α-cristobalite SiO<sub>2</sub>(001) slab (P4<sub>1</sub>2<sub>1</sub>2, #92), 7.0 Å thick film / LDA / E<sub>vac</sub> − E<sub>VBM</sub> 8.3 eV; vs lab value: SiO2 (amorphous): ionisation energy 9.4 eV
BaAg<sub>2</sub>SiS<sub>2</sub>Te<sub>2</sub>(100) slab (C2, #5), 7.1 Å thick film / PET-OMat-S (machine-learned potential) / surface formation energy 0.1 J/m2
GeSi7 (C2/m), neutral Si vacancy (site 4 of 7), 48-atom cell, Ge-rich / vdW-DF3-opt2 (remark: doubtful: it includes the strain energy of another functional's geometry) / E<sub>form</sub> 3.2 eV
Sc<sub>7</sub>NiI<sub>12</sub> (R-3, #148) / PBEsol (remark: doubtful: the moment doesn't fit the electron count, so bands are partly filled on this k-mesh) / maximum site-projected spin moment 0.374 Bohr magnetons
Mn<sub>3</sub>B<sub>4</sub> (Immm, #71) / r²SCAN / magnetic moment per atom 1.0 μB/atom
ScAgSe<sub>2</sub>(001) slab (P2<sub>1</sub>2<sub>1</sub>2<sub>1</sub>, #19), 13.1 Å thick film / optPBE-vdW / calculated smallest valence-to-conduction band gap at the same k-point 1.060 eV
AlSnO<sub>3</sub>(11-20) slab (P-31m, #162), 7.5 Å thick film / HISS (remark: doubtful: it includes the strain energy of another functional's geometry) / surface formation energy 1.1 J/m2
MgSc2MnO6 (R-3), (11-20) surface, 5.3 Å film / r²SCAN / electron affinity χ 4.6 eV